Computed values

1. orthorhombic AgAl5Co2NiRh (Amm2): r²SCAN (remark: doubtful: the cell and its end members may not have kept one structure) energy of mixing from Co2RhNi2Al5 and Co2RhAg2Al5 in the Amm2 structure 13.62 meV/atom